When solid Fe(PH3)(CO)4 (molecular crystal, space group Cc, 2 formula units per primitive cell) is calculated with rev-vdW-DF2 (remark: this method missed its lab check on differences between like compounds; probably too high, as the crystal has no thermal expansion or disorder), the ΔS_sub(298 K, 1 bar) is 201 J/(mol K).
When solid Co(C7H10N2)2(C8H5F3NO)2 (C7H10N2 has SMILES CN(C)c1ccncc1, C8H5F3NO has SMILES [O-]C(=Cc1ccccn1)C(F)(F)F) (crystal of discrete molecules packed in P-1, 1 f.u. in the primitive cell) is calculated with rev-vdW-DF2 (remark: this method missed its lab check on differences between like compounds; probably too high, as the crystal has no thermal expansion or disorder; a free molecule has an imaginary mode; a very soft mode may overstate the entropy and pressure), the ΔS_sub(298 K, 1 bar) is 325 J/(mol K).